## Y₅Pd₂Al₄ (Pbam)
DFT (r2SCAN) results
shortest Pd–Al bond length: 2.79 angstrom
shortest Y–Pd bond length: 2.84 angstrom
shortest Y–Al bond length: 3.15 angstrom

## NbSbO₄ (Cm)
DFT (r2SCAN) results
shortest Nb–O bond length: 1.78 angstrom
shortest Sb–O bond length: 1.98 angstrom

## MnPtZn₂ (Pmmn)
DFT (r2SCAN) results
shortest Mn–Zn bond length: 2.65 angstrom
shortest Pt–Zn bond length: 2.66 angstrom

## Pr₂Cu₂O₂TeSe (P4mm)
DFT (r2SCAN) results
shortest Pr–O bond length: 2.37 angstrom
shortest Cu–Se bond length: 2.50 angstrom
shortest Cu–Te bond length: 2.66 angstrom

## RbMgP (P4/nmm)
r2SCAN+rVV10 results
shortest Mg–P bond length: 2.63 angstrom
shortest Rb–P bond length: 3.49 angstrom

## Sc₂VCo₅B₂ (P4/mbm)
DFT (r2SCAN) results
shortest Co–B bond length: 2.07 angstrom
shortest V–Co bond length: 2.49 angstrom
shortest Sc–B bond length: 2.51 angstrom

## CuFe₂O₄ (P4₁22)
r2SCAN+U results
shortest Fe–O bond length: 1.86 angstrom
shortest Cu–O bond length: 1.98 angstrom

## SrMg₆Ag₄ (P6̄m2)
DFT (r2SCAN) results
shortest Mg–Ag bond length: 2.73 angstrom
shortest Sr–Mg bond length: 3.58 angstrom

## LuCo3B2 (P6/mmm)
DFT (r2SCAN) results
shortest Co–B bond length: 2.05 angstrom
shortest Lu–B bond length: 2.87 angstrom

## Mg₃Zn₅Ga₆ (Pmmn)
DFT (r2SCAN) results
shortest Zn–Ga bond length: 2.48 angstrom
distance between nearest gallium atoms: 2.63 angstrom
shortest Mg–Ga bond length: 2.88 angstrom
shortest Mg–Zn bond length: 2.90 angstrom

## Fr6BaF8 (Fm-3m)
DFT (r2SCAN) results
shortest Ba–F bond length: 2.59 angstrom
shortest Fr–F bond length: 3.07 angstrom

## CoNiCuGe (F4̄3m)
DFT (r2SCAN) results
shortest Co–Cu bond length: 2.46 angstrom
shortest Co–Ge bond length: 2.46 angstrom
shortest Ni–Cu bond length: 2.46 angstrom

## Cs₄B₂S₅ (Cm)
r2SCAN+rVV10 results
shortest B–S bond length: 1.79 angstrom
shortest Cs–S bond length: 3.29 angstrom

## CsInVCl₆ (P312)
r2SCAN+U+rVV10 results
shortest V–Cl bond length: 2.49 angstrom
shortest In–Cl bond length: 2.53 angstrom
shortest Cs–Cl bond length: 3.42 angstrom

## CaFeGe₂ (P2₁/m)
DFT (r2SCAN) results
shortest Fe–Ge bond length: 2.34 angstrom
shortest Ca–Ge bond length: 3.07 angstrom

## Y₂Rh₁₂P₇ (P3̄)
DFT (r2SCAN) results
shortest Rh–P bond length: 2.31 angstrom
shortest Y–P bond length: 2.99 angstrom

## ZrNbO4 (Cmmm)
DFT (r2SCAN) results
shortest Nb–O bond length: 2.04 angstrom
shortest Zr–O bond length: 2.10 angstrom

## BaCaAu2Ga2 (P-3m1)
DFT (r2SCAN) results
shortest Au–Ga bond length: 2.66 angstrom
shortest Ca–Au bond length: 3.11 angstrom
shortest Ba–Ga bond length: 3.60 angstrom

## Cr₃P (Pm3̄n)
DFT (r2SCAN) results
distance between nearest chromium atoms: 2.21 angstrom
shortest Cr–P bond length: 2.47 angstrom

## Mg5RhAu4 (P4/mmm)
DFT (r2SCAN) results
shortest Mg–Rh bond length: 2.70 angstrom
shortest Mg–Au bond length: 2.81 angstrom

## BaCo₂Ga₂ (Fddd)
DFT (r2SCAN) results
shortest Co–Ga bond length: 2.37 angstrom
shortest Ba–Ga bond length: 3.39 angstrom

## Y2Ru3Si (R-3m)
DFT (r2SCAN) results
shortest Ru–Si bond length: 2.55 angstrom
shortest Y–Ru bond length: 2.92 angstrom

## YFeB₂ (Pnma)
DFT (r2SCAN) results
distance between nearest boron atoms: 1.74 angstrom
shortest Fe–B bond length: 2.16 angstrom
shortest Y–B bond length: 2.63 angstrom

## Na₂AgCuCl₄ (Pmn2₁)
r2SCAN+rVV10 results
shortest Cu–Cl bond length: 2.23 angstrom
shortest Ag–Cl bond length: 2.56 angstrom
shortest Na–Cl bond length: 2.80 angstrom

## Cs₃Er(AsO₄)₂ (P3̄m1)
DFT (r2SCAN) results
shortest As–O bond length: 1.67 angstrom
shortest Er–O bond length: 2.22 angstrom
shortest Cs–O bond length: 2.89 angstrom

## C₁₇H₁₅N₃OS (P1̄)
r2SCAN+rVV10 results
shortest C–H bond length: 1.08 angstrom
shortest C–N bond length: 1.29 angstrom
shortest C–O bond length: 1.36 angstrom
distance between nearest carbon atoms: 1.38 angstrom
shortest C–S bond length: 1.75 angstrom

## Sc3ZrRu2 (P4/mmm)
DFT (r2SCAN) results
shortest Sc–Ru bond length: 2.71 angstrom
distance between nearest zirconium atoms: 3.22 angstrom

## EuRuGe (P4/nmm)
DFT (r2SCAN) results
shortest Ru–Ge bond length: 2.49 angstrom
shortest Eu–Ru bond length: 3.07 angstrom

## Ti₂VGa₃ (Immm)
DFT (r2SCAN) results
distance between nearest gallium atoms: 2.62 angstrom
shortest Ti–Ga bond length: 2.65 angstrom
shortest V–Ga bond length: 2.65 angstrom

## La₃IrTe₂ (Fddd)
r2SCAN+rVV10 results
shortest La–Ir bond length: 2.79 angstrom
shortest La–Te bond length: 3.24 angstrom

## CsBiIn2Cl6 (R3)
r2SCAN+rVV10 results
shortest Bi–Cl bond length: 2.72 angstrom
shortest In–Cl bond length: 2.96 angstrom
shortest Cs–Cl bond length: 3.31 angstrom

## Ba₂CuO₂I (P2₁/m)
r2SCAN+rVV10 results
shortest Cu–O bond length: 1.77 angstrom
shortest Ba–O bond length: 2.51 angstrom
shortest Ba–I bond length: 3.64 angstrom